{"formula": "LiBSiS4", "sg": "I-4", "xc": "PBEsol", "elastic Debye temperature [K]": 417.3}
{"formula": "rhombohedral Li2AgBiBr6", "sg": "R3", "xc": "PBEsol", "hole mass (harmonic mean over directions) [m_e]": 1.345, "shear modulus (Hill average) [GPa]": 8.67, "Young's modulus (Hill average) [GPa]": 23.38, "elastic constant C11 [GPa]": 38.39, "elastic constant C12 [GPa]": 20.66}
{"formula": "tetragonal MgCdPbZnSe4", "sg": "I-4", "xc": "rSCAN", "computed band gap [eV]": 1.58}
{"formula": "orthorhombic ZnGa2SnN4", "sg": "Pmm2", "xc": "r2SCAN", "energy of formation [eV per atom]": -0.30}